Computed values

1. Ag2CuNTe4 (space group I-4): PET-MAD-S 1.6 (machine-learned potential) (remark: doubtful: it relaxed to a cell whose proportions differ from the given one's by over 8%) lowest optical phonon at the zone centre (negative if imaginary) 24.31 cm⁻¹